crystal  space group  theory  remark  ΔE_mix vs. R-3m CaPbS2 and R-3m BaPbS2 [meV per atom]
Ba2CaPb3S6  C2/m, No. 12  B1WC  doubtful: it includes the strain energy of another functional's geometry  10.96